SiO2 (amorphous, dried, strained and exposed Si, free OH: 1.4/nm²), C atom (in C4H12NSi; bonded to 3 H and C; one of 2 alike) of reacted SiH2(NEt2)2 (split into C4H12NSi (on O) and C4H10N (on Si)), at a coverage of 0.69/nm²
functional: r2SCAN+rVV10
remark: one small patch, and a learned potential made the glass; the surface is metastable, as it has a lower form; other products may be lower
internuclear distance of the carbon-hydrogen bond: 1.09 angstrom
length of the C–C bond: 1.52 angstrom
vertical distance above the highest heavy atom of the adsorbate-free surface: 1.9 angstrom